Crystal; Case; Functional; Remark; Reaction energy (each species adsorbed separately) [eV]
reaction Ru(CH2CHCHCH2)(PhEt)* + O* → Ru(CH2CHCHCH2)* + cyclo[C(CH2CH3)(O)CHCHCHCHCH]* on Ru(0001); PhEt: ethylbenzene; optB88-vdW//rev-vdW-DF2; "this method puts whole depositions too far uphill; a bond is so stretched that an adsorbate may be little more than its pieces"; 0.58